compound  symmetry  system  method  remark  result
Al2SnS4 (aluminum tin sulfide)  #66  mobile holes (h⁺)  r2SCAN + SOC  -  peak thermoelectric power factor per relaxation time at room temperature 9.3 ×10¹⁰ W/(m K² s); peak thermoelectric power factor per relaxation time at 600 K 21 ×10¹⁰ W/(m K² s); peak thermoelectric power factor per relaxation time at 900 K 30 ×10¹⁰ W/(m K² s)
TbCuPb  P63mc  electrons  DFT-HSE06  -  peak thermoelectric power factor per relaxation time at room temperature 1.6 ×10¹⁰ W/(m K² s); peak thermoelectric power factor per relaxation time at 600 K 6.4 ×10¹⁰ W/(m K² s); peak thermoelectric power factor per relaxation time at 900 K 13 ×10¹⁰ W/(m K² s)
Y3MgAlS7  P63  holes  r2SCAN + SOC  -  peak thermoelectric power factor per relaxation time at room temperature 6.8 ×10¹⁰ W/(m K² s); peak thermoelectric power factor per relaxation time at 600 K 15 ×10¹⁰ W/(m K² s); peak thermoelectric power factor per relaxation time at 900 K 21 ×10¹⁰ W/(m K² s)
lead(II) zirconate  #55  free carriers (electrons)  r2SCAN + SOC  -  maximum power factor divided by relaxation time at room temperature with a Seebeck coefficient magnitude of at least 100 μV/K 2.9 ×10¹⁰ W/(m K² s); maximum power factor divided by relaxation time at 600 K with a Seebeck coefficient magnitude of at least 100 μV/K 13 ×10¹⁰ W/(m K² s)
yttrium titanium oxysulfide  #139  free carriers (electrons)  r2SCAN + SOC  The undoped crystal's own electrons and holes change the coefficient by 10 μV/K or more up to 10¹⁸ per cm³ at 900 K, and the second set's often at heavier doping and lower temperature too. Those values hang on the gap, and on giving electrons and holes the same relaxation time. r2SCAN usually makes a gap too narrow. HSE06 gives these bands a gap of 1.91 eV  peak thermoelectric power factor per relaxation time at room temperature 9.7 ×10¹⁰ W/(m K² s); peak thermoelectric power factor per relaxation time at 600 K 19 ×10¹⁰ W/(m K² s); peak thermoelectric power factor per relaxation time at 900 K 27 ×10¹⁰ W/(m K² s)
zircon-type yttrium orthoarsenate  -  mobile holes (h⁺)  HSE06 + SOC  -  peak thermoelectric power factor per relaxation time at room temperature 25 ×10¹⁰ W/(m K² s); peak thermoelectric power factor per relaxation time at 600 K 51 ×10¹⁰ W/(m K² s); peak thermoelectric power factor per relaxation time at 900 K 60 ×10¹⁰ W/(m K² s)
KC3O4N3  #12  free carriers (electrons)  r2SCAN + SOC  The undoped crystal's own electrons and holes change the coefficient by 10 μV/K or more up to 10¹⁸ per cm³ at 900 K, and the second set's often at heavier doping and lower temperature too. Those values hang on the gap, and on giving electrons and holes the same relaxation time. r2SCAN usually makes a gap too narrow. HSE06 gives these bands a gap of 1.61 eV  peak thermoelectric power factor per relaxation time at room temperature 7.7 ×10¹⁰ W/(m K² s); peak thermoelectric power factor per relaxation time at 600 K 15 ×10¹⁰ W/(m K² s); peak thermoelectric power factor per relaxation time at 900 K 17 ×10¹⁰ W/(m K² s)
CuAl3Se5 (copper aluminum selenide)  #1  free carriers (electrons)  HSE06 + SOC  -  peak thermoelectric power factor per relaxation time at room temperature 8.2 ×10¹⁰ W/(m K² s); peak thermoelectric power factor per relaxation time at 600 K 25 ×10¹⁰ W/(m K² s); peak thermoelectric power factor per relaxation time at 900 K 42 ×10¹⁰ W/(m K² s)
Tl2PbMo2O8 (thallium lead molybdenum oxide)  #166  mobile holes (h⁺)  r2SCAN + SOC  -  peak thermoelectric power factor per relaxation time at room temperature 26 ×10¹⁰ W/(m K² s); peak thermoelectric power factor per relaxation time at 600 K 33 ×10¹⁰ W/(m K² s); peak thermoelectric power factor per relaxation time at 900 K 37 ×10¹⁰ W/(m K² s)
D022 niobium trialuminide  -  mobile holes (h⁺)  HSE06 + SOC  -  peak thermoelectric power factor per relaxation time at room temperature 7.3 ×10¹⁰ W/(m K² s); peak thermoelectric power factor per relaxation time at 600 K 12 ×10¹⁰ W/(m K² s); peak thermoelectric power factor per relaxation time at 900 K 18 ×10¹⁰ W/(m K² s)
SrYCuSe3 (strontium yttrium copper selenide)  #63  free carriers (electrons)  r2SCAN + SOC  -  peak thermoelectric power factor per relaxation time at room temperature 4.0 ×10¹⁰ W/(m K² s); peak thermoelectric power factor per relaxation time at 600 K 11 ×10¹⁰ W/(m K² s); peak thermoelectric power factor per relaxation time at 900 K 20 ×10¹⁰ W/(m K² s)
silver tetrathioarsenate  #218  free carriers (electrons)  r2SCAN + SOC  The undoped crystal's own electrons and holes change the coefficient by 10 μV/K or more up to 10¹⁸ per cm³ at 900 K, and the second set's often at heavier doping and lower temperature too. Those values hang on the gap, and on giving electrons and holes the same relaxation time. r2SCAN usually makes a gap too narrow. HSE06 gives these bands a gap of 1.38 eV  maximum power factor divided by relaxation time at room temperature with a Seebeck coefficient magnitude of at least 100 μV/K 1.9 ×10¹⁰ W/(m K² s); maximum power factor divided by relaxation time at 600 K with a Seebeck coefficient magnitude of at least 100 μV/K 5.4 ×10¹⁰ W/(m K² s)
CuSi2P3  #9  free carriers (electrons)  HSE06 + SOC  -  maximum power factor divided by relaxation time at room temperature with a Seebeck coefficient magnitude of at least 100 μV/K 11 ×10¹⁰ W/(m K² s)
In3GaP4 (indium gallium phosphide)  #215  free carriers (electrons)  r2SCAN + SOC  -  peak thermoelectric power factor per relaxation time at room temperature 1.9 ×10¹⁰ W/(m K² s); peak thermoelectric power factor per relaxation time at 600 K 8.0 ×10¹⁰ W/(m K² s); peak thermoelectric power factor per relaxation time at 900 K 22 ×10¹⁰ W/(m K² s)
scheelite-type scandium orthovanadate  #88  free carriers (electrons)  HSE06 + SOC  -  peak thermoelectric power factor per relaxation time at room temperature 24 ×10¹⁰ W/(m K² s); peak thermoelectric power factor per relaxation time at 600 K 38 ×10¹⁰ W/(m K² s); peak thermoelectric power factor per relaxation time at 900 K 40 ×10¹⁰ W/(m K² s)
Y3ScS6 (yttrium scandium sulfide)  #11  mobile holes (h⁺)  r2SCAN + SOC  -  peak thermoelectric power factor per relaxation time at room temperature 5.2 ×10¹⁰ W/(m K² s); peak thermoelectric power factor per relaxation time at 600 K 9.7 ×10¹⁰ W/(m K² s); peak thermoelectric power factor per relaxation time at 900 K 12 ×10¹⁰ W/(m K² s)
platinum(IV) selenide  #166  free carriers (electrons)  HSE06 + SOC  -  peak thermoelectric power factor per relaxation time at room temperature 30 ×10¹⁰ W/(m K² s); peak thermoelectric power factor per relaxation time at 600 K 88 ×10¹⁰ W/(m K² s); peak thermoelectric power factor per relaxation time at 900 K 140 ×10¹⁰ W/(m K² s)
C3H4AgN3  #33  mobile holes (h⁺)  HSE06 + SOC  -  peak thermoelectric power factor per relaxation time at room temperature 9.2 ×10¹⁰ W/(m K² s); peak thermoelectric power factor per relaxation time at 600 K 8.7 ×10¹⁰ W/(m K² s); peak thermoelectric power factor per relaxation time at 900 K 8.4 ×10¹⁰ W/(m K² s)
Ruddlesden–Popper Ba3Hf2S7  #139  free carriers (electrons)  r2SCAN + SOC  The undoped crystal's own electrons and holes change the coefficient by 10 μV/K or more up to 10¹⁸ per cm³ at 900 K, and the second set's often at heavier doping and lower temperature too. Those values hang on the gap, and on giving electrons and holes the same relaxation time. r2SCAN usually makes a gap too narrow. HSE06 gives these bands a gap of 1.49 eV  peak thermoelectric power factor per relaxation time at room temperature 5.8 ×10¹⁰ W/(m K² s); peak thermoelectric power factor per relaxation time at 600 K 15 ×10¹⁰ W/(m K² s); peak thermoelectric power factor per relaxation time at 900 K 23 ×10¹⁰ W/(m K² s)
CsCdAuS2  Cmme  holes  r2SCAN + SOC  -  peak thermoelectric power factor per relaxation time at room temperature 14 ×10¹⁰ W/(m K² s); peak thermoelectric power factor per relaxation time at 600 K 28 ×10¹⁰ W/(m K² s); peak thermoelectric power factor per relaxation time at 900 K 38 ×10¹⁰ W/(m K² s)
iron diselenide  #205  free carriers (electrons)  r2SCAN + SOC  The undoped crystal's own electrons and holes change the coefficient by 10 μV/K or more up to 10¹⁹ per cm³ at 600 K and up to 10¹⁹ at 900 K, and the second set's often at heavier doping and lower temperature too. Those values hang on the gap, and on giving electrons and holes the same relaxation time. r2SCAN usually makes a gap too narrow. HSE06 gives these bands a gap of 1.55 eV  peak thermoelectric power factor per relaxation time at room temperature 2.2 ×10¹⁰ W/(m K² s); peak thermoelectric power factor per relaxation time at 600 K 6.0 ×10¹⁰ W/(m K² s); peak thermoelectric power factor per relaxation time at 900 K 10 ×10¹⁰ W/(m K² s)
langasite-type barium niobium gallium silicate  -  mobile holes (h⁺)  HSE06 + SOC  -  peak thermoelectric power factor per relaxation time at room temperature 7.4 ×10¹⁰ W/(m K² s); peak thermoelectric power factor per relaxation time at 600 K 7.8 ×10¹⁰ W/(m K² s); peak thermoelectric power factor per relaxation time at 900 K 7.8 ×10¹⁰ W/(m K² s)
dibarium titanate  #139  free carriers (electrons)  HSE06 + SOC  -  peak thermoelectric power factor per relaxation time at room temperature 8.8 ×10¹⁰ W/(m K² s); peak thermoelectric power factor per relaxation time at 600 K 17 ×10¹⁰ W/(m K² s); peak thermoelectric power factor per relaxation time at 900 K 25 ×10¹⁰ W/(m K² s)
HfGeTe4  #36  mobile holes (h⁺)  HSE06 + SOC  -  maximum power factor divided by relaxation time at room temperature with a Seebeck coefficient magnitude of at least 100 μV/K 2.3 ×10¹⁰ W/(m K² s); maximum power factor divided by relaxation time at 600 K with a Seebeck coefficient magnitude of at least 100 μV/K 9.0 ×10¹⁰ W/(m K² s)
Cd2SnGeAs4  #82  mobile holes (h⁺)  r2SCAN + SOC  The undoped crystal's own electrons and holes change the coefficient by 10 μV/K or more up to 10¹⁸ per cm³ at 300 K, up to 10¹⁹ at 600 K and up to 10²⁰ at 900 K, and the second set's often at heavier doping and lower temperature too. Those values, of which some even have their sign reversed, hang on the gap, and on giving electrons and holes the same relaxation time. r2SCAN usually makes a gap too narrow. HSE06 gives these bands a gap of 0.39 eV  maximum power factor divided by relaxation time at room temperature with a Seebeck coefficient magnitude of at least 100 μV/K 6.2 ×10¹⁰ W/(m K² s); maximum power factor divided by relaxation time at 600 K with a Seebeck coefficient magnitude of at least 100 μV/K 26 ×10¹⁰ W/(m K² s)
palladium(II) selenite  #11  free carriers (electrons)  HSE06 + SOC  -  maximum power factor divided by relaxation time at room temperature with a Seebeck coefficient magnitude of at least 100 μV/K 8.6 ×10¹⁰ W/(m K² s)
BaCaAl4O8 (barium calcium aluminum oxide)  #44  mobile holes (h⁺)  r2SCAN + SOC  The holes are so heavy that they may hop rather than move in bands, which the calculation assumes  peak thermoelectric power factor per relaxation time at room temperature 11 ×10¹⁰ W/(m K² s); peak thermoelectric power factor per relaxation time at 600 K 17 ×10¹⁰ W/(m K² s); peak thermoelectric power factor per relaxation time at 900 K 19 ×10¹⁰ W/(m K² s)
AgAlGeSe4  #82  free carriers (electrons)  HSE06 + SOC  -  maximum power factor divided by relaxation time at room temperature with a Seebeck coefficient magnitude of at least 100 μV/K 5.0 ×10¹⁰ W/(m K² s); maximum power factor divided by relaxation time at 600 K with a Seebeck coefficient magnitude of at least 100 μV/K 20 ×10¹⁰ W/(m K² s)
K3CaHP2O8  C2/m  holes  HSE06 + SOC  -  peak thermoelectric power factor per relaxation time at room temperature 8.5 ×10¹⁰ W/(m K² s); peak thermoelectric power factor per relaxation time at 600 K 18 ×10¹⁰ W/(m K² s); peak thermoelectric power factor per relaxation time at 900 K 22 ×10¹⁰ W/(m K² s)
thorium titanate  #15  free carriers (electrons)  r2SCAN + SOC  The electrons are so heavy that they may hop rather than move in bands, which the calculation assumes  peak thermoelectric power factor per relaxation time at room temperature 12 ×10¹⁰ W/(m K² s); peak thermoelectric power factor per relaxation time at 600 K 14 ×10¹⁰ W/(m K² s); peak thermoelectric power factor per relaxation time at 900 K 14 ×10¹⁰ W/(m K² s)
Mg2CdSeS2  #36  mobile holes (h⁺)  r2SCAN + SOC  -  peak thermoelectric power factor per relaxation time at room temperature 7.7 ×10¹⁰ W/(m K² s); peak thermoelectric power factor per relaxation time at 600 K 19 ×10¹⁰ W/(m K² s); peak thermoelectric power factor per relaxation time at 900 K 28 ×10¹⁰ W/(m K² s)
N-diniobium pentoxide  -  free carriers (electrons)  HSE06 + SOC  -  peak thermoelectric power factor per relaxation time at room temperature 3.8 ×10¹⁰ W/(m K² s); peak thermoelectric power factor per relaxation time at 600 K 7.9 ×10¹⁰ W/(m K² s); peak thermoelectric power factor per relaxation time at 900 K 12 ×10¹⁰ W/(m K² s)